Computed values

According to r²SCAN+D3(BJ), a neutral S-on-Sn antisite (site 2 of 2) in Hf3Sn2S3Se7 in P3m1 (45-atom cell) has an average displacement of first-nearest-neighbor atoms away from the defect site of -0.105 Å and a maximum change in position of a host atom of 0.111 Å. According to r²SCAN+rVV10, the (100) facet of Hf3NiGe2 in Pnma (10.6 Å film) has a calculated energy gap of 0.0 eV. At the HSE06 level, the (010) facet of CaH2F4 in Fddd (5.0 Å film) shows an E_vac − E_CBM of 1.3 eV. At the optPBE-vdW level, HfPd2In in P4/mmm (under +1.6% of biaxial strain in the (001) plane (on the ordered crystal's own axes)) shows an average DOS within approximately ±0.4 eV of the Fermi level of 0.546 states/eV per atom. According to r2SCAN, neutral antisite Pt on the Co sublattice in Fe5CoPt2 in I4/mmm (32-atom cell) has an average DOS within approximately ±0.4 eV of the Fermi level of 0.766 states/eV per atom, a spin polarisation of the electronic states near the Fermi level of -64.67 %, a total magnetization of the cell of 66.5 μ_B and a maximum local spin moment of 2.987 μ_B. According to r²SCAN+D3(BJ), a neutral Ga vacancy in In2GaSe3 in C2/m (36-atom cell) has an average displacement of first-nearest-neighbor atoms away from the defect site of 0.044 Å and a maximum change in position of a host atom of 0.475 Å. According to HSE06, a (110) film of Co2Pt (about 7 Å thick ({100} on the underlying cubic axes)) has a calculated energy gap of 0.0 eV. At the HSE06 level, the (10-10) facet of Mg2NiSi in P6_3/mmc (10.6 Å film) (remark: doubtful: it includes the strain energy of another functional's geometry) shows a surface formation energy of 1.4 J/m². At the SOGGA11 level, Zr3TiFe4H4 in Fmm2 shows a V/N of 11 A^3/atom. According to mBEEF, Sc-site Mg in ScIn2N3 in P-3m1 (1 in 4) (remark: doubtful: it includes the strain energy of another functional's geometry) has a ΔE_sub of 3.4 eV. At the MS1 level, the neutral Te self-interstitial in Sc2TeSe in R-3m (28-atom cell, from the pure elements) (remark: doubtful: it includes the strain energy of another functional's geometry) shows a formation enthalpy of 3.6 eV. According to HSE06, Ni4Cu4Zn in I4/mmm (remark: doubtful: it includes the strain energy of another functional's geometry) has a formation energy per atom of 0.1 eV/atom. According to r2SCAN, neutral antisite Cr on the Li sublattice in a sheet of LiCrBr4 (36-atom cell) has a workfunction of 5.4 eV. According to HSE06, the (110) facet of Zr4CoGa in P4/mcc (9.2 Å film) has a calculated energy gap of 0.0 eV. At the LDA level, a neutral Ti vacancy in indium titanate (In2TiO5) in Cmcm (32-atom cell) (remark: doubtful) shows a calculated maximum gap around the Fermi energy of 1.500 eV. According to r²SCAN+rVV10, a neutral Ga vacancy (site 3 of 4) in Ga4Al4P7As in P1 (32-atom cell, from the pure elements) (remark: doubtful: it includes the strain energy of another functional's geometry) has a formation enthalpy of 4.9 eV.